DFT results

Rh5Nb (Cmmm), (100) facet, 5.7 Å thick layer
functional: HSE06
calculated band-gap energy: 0.00 eV

Hf3Te2 (I4/mmm)
functional: rev-vdW-DF2
N(E) within ~0.4 eV of EF: 0.640 states/eV per atom